According to r²SCAN on r²SCAN+rVV10 geometries, an In atom (bonded to 2 C and Cl, and to O of the surface) of intact adsorbed InMe2Cl on (101)-oriented α-cristobalite SiO2 with a single-silanol surface concentration of 4.9 × 10¹⁴ cm⁻² (coverage = 0.61/nm2) has an In Bader charge (ground state) of 1.34 e, a Bader charge of In with the core hole (hole charge included) of 1.74 e and a ΔN_Bader of the adsorbate (core-hole state minus ground state, overestimates charge transfer) of 0.10.